Computed values

Crystal & Symmetry & System & Functional & Incompressibility [GPa] \\
\hline
Cd$_2$InSbO$_6$ & R3, no. 146 & at the lattice parameters of Mg$_2$InSbO$_6$ & r²SCAN & 289 \\